Simulation summary

| crystal | symmetry | theory | ε_1 at 633 nm | dielectric loss factor ε″ at 633 nm wavelength |
|---|---|---|---|---|
| Sc2GeP | Cmcm | r²SCAN | 9.4 | 14 |
| AuPdHfSc | F-43m | r²SCAN | -5.1 | 7.1 |